Simulation summary

When tetragonal AuCu2PS4 (I-42m) is calculated with DFT-r2SCAN (remark: has imaginary modes), the high-frequency dielectric constant ε_∞ is 9.71, the refractive index is 3.12, the linear birefringence is 0.148, the below-gap reflectance is 0.264, the electronic dipole polarizability is 26.0 Å³ per formula unit and the highest polar LO phonon frequency is 485 cm⁻¹. When defect chalcopyrite Ga2ZnTe4 is calculated with r²SCAN and r²SCAN+rVV10, the high-frequency dielectric constant ε_∞ is 9.07, the ionic permittivity is 2.55, the refractive index is 3.01, the linear birefringence is 0.024, the below-gap reflectance is 0.251 and the electronic dipole polarizability is 36.6 Å³ per formula unit. When Sr3DyRhO6 (R-3c) is calculated with DFT-r2SCAN, the high-frequency dielectric constant ε_∞ is 4.44, the ionic permittivity is 8.88, the refractive index is 2.11, the linear birefringence is 0.192, the below-gap reflectance is 0.127 and the electronic dipole polarizability is 19.9 Å³ per formula unit. When monoclinic VNbLaO6 (C2) is calculated with DFT-HSE06, the high-frequency dielectric constant ε_∞ is 4.53, the refractive index is 2.13, the linear birefringence is 0.279, the below-gap reflectance is 0.130 and the electronic dipole polarizability is 15.5 Å³ per formula unit.